DFT results

We ran LAK on r2SCAN geometries on a Ga atom (bonded to 4 O; 3.63 Å from the defect) at an O vacancy holding one H (charge +1; as H on metal; the missing O was bonded to 2 In, 1 Ga and 1 Zn; nearest metals Ga at 1.8 Å, Zn at 2.0 Å, In at 2.5 Å, In at 3.1 Å and In at 3.7 Å) in underdense amorphous InGaZnO4 of density 5.24 g/cm³ (remark: such values missed their lab check; a learned potential made the glass; the sign means little, as η is near 1) and found that its quadrupole interaction constant C_Q of the ⁷¹Ga nucleus is -14.0 MHz.